Calculated properties

CaH3KO3 [P1, #1]
functional: DFT (r2SCAN)
net magnetic moment: 0.0 μB/atom

ILiO4 [P2/c, #13]
functional: DFT (r2SCAN)
net magnetic moment: 0.0 μB/atom

CrFeGaMn3O8 [R3m, #160]
functional: r2SCAN+U
net magnetic moment: 0.9 μB/atom

Al2InP3 [Cmc2_1, #36]
functional: r2SCANh
net magnetic moment: 0.0 μB/atom

La3O6Sc [R-3, #148]
functional: DFT (r2SCAN)
net magnetic moment: 0.0 μB/atom

CsH3Mg [R-3m, #166]
functional: DFT (r2SCAN)
net magnetic moment: 0.0 μB/atom

NbO6ScSn2 [Imm2, #44]
functional: DFT (PBEsol)
net magnetic moment: 0.0 μB/atom

LiBaTaSe4 [I-4]
functional: r2SCANh
net magnetic moment: 0.0 μB/atom

Hg2AsF6 [Cmmm]
functional: DFT (r2SCAN)
net magnetic moment: 0.0 μB/atom

Tm6InAl [Fm-3m]
functional: DFT (r2SCAN)
remark: 4f moments left out; the magnetic order is undecided
net magnetic moment: 0.2 μB/atom

LiNi2O4 [Imma, #74]
functional: r2SCAN+U
net magnetic moment: 0.1 μB/atom

C3H3S2I [P-1]
functional: r2SCAN+D4
net magnetic moment: 0.0 μB/atom